Computed values

r2SCAN with HSE06's shift run on glassy AsTe (atomic ratio As:Te = 49:51) (remark: a learned potential made the glass) finished: RI at 1550 nm = 4.421
r2SCAN with HSE06's shift run on glassy SiTe (atomic ratio Si:Te = 35:65) (remark: a learned potential made the glass) finished: RI at 1550 nm = 2.967
r2SCAN with HSE06's shift run on glassy AgSbSe (atomic ratio Ag:Sb:Se = 5:6:89) (remark: a learned potential made the glass) finished: RI at 1550 nm = 3.054
r2SCAN with HSE06's shift run on amorphous Ge36As34Te30 (remark: a learned potential made the glass) finished: RI at 1550 nm = 4.532
r2SCAN with HSE06's shift run on glassy InGeTeS (atomic ratio In:Ge:Te:S = 16:50:13:21) (remark: a learned potential made the glass) finished: RI at 1550 nm = 4.484
r2SCAN with HSE06's shift run on glassy GeTeSe (atomic ratio Ge:Te:Se = 43:38:19) (remark: a learned potential made the glass) finished: RI at 1550 nm = 4.071
r2SCAN with HSE06's shift run on amorphous In14Sb5Te81 (remark: a learned potential made the glass) finished: RI at 1550 nm = 4.774
r2SCAN with HSE06's shift run on glassy SiAsSbSe (atomic ratio Si:As:Sb:Se = 6:6:31:57) (remark: a learned potential made the glass) finished: RI at 1550 nm = 3.020
r2SCAN with HSE06's shift run on glassy InGeSe (atomic ratio In:Ge:Se = 20:13:67) (remark: a learned potential made the glass) finished: RI at 1550 nm = 2.670
r2SCAN with HSE06's shift run on amorphous Ge32S68 (remark: a learned potential made the glass) finished: RI at 1550 nm = 2.038
r2SCAN with HSE06's shift run on glassy GaSbTeSe (atomic ratio Ga:Sb:Te:Se = 17:27:50:6) (remark: a learned potential made the glass) finished: RI at 1550 nm = 4.388
r2SCAN with HSE06's shift run on glassy GaGeTeSe (atomic ratio Ga:Ge:Te:Se = 17:10:43:30) (remark: a learned potential made the glass) finished: RI at 1550 nm = 3.420
r2SCAN with HSE06's shift run on glassy Ge2Se3 (remark: a learned potential made the glass) finished: RI at 1550 nm = 2.819
r2SCAN with HSE06's shift run on glassy GeSbSe (atomic ratio Ge:Sb:Se = 29:22:49) (remark: a learned potential made the glass) finished: RI at 1550 nm = 3.610
r2SCAN with HSE06's shift run on glassy SiAsSeS (atomic ratio Si:As:Se:S = 12:29:36:23) (remark: a learned potential made the glass) finished: RI at 1550 nm = 2.413